First-principles data

At the r²SCAN level, interstitial H near Si3N4 on polar GaN faces (1.0 Å into the amorphous Si3N4 from interface 1, the Ga face, (0001), of GaN against Si3N4, bonded to 1 N at charge +1, bonded to 1 Si at charge -1) (remark: one site in one model; shallow levels aren't counted; the defect moves or rebonds away from this site) shows a thermodynamically stable charge state for EF at the GaN valence band maximum of 1 e and an equilibrium charge state with EF at the conduction band edge of GaN of -1 e. According to TASK, interstitial O near the interface of Al2O3 on GaN(0001) (5.1 Å into the amorphous Al2O3 from interface 2, the N face, (000-1), of GaN against Al2O3, bonded to 2 Al + 1 O at charge 0, bonded to 3 Al at charge -2) (remark: one site in one model; shallow levels aren't counted) has a thermodynamically stable charge state for EF at the GaN valence band maximum of 0.00 e and an equilibrium charge state with EF at the conduction band edge of GaN of -2 e.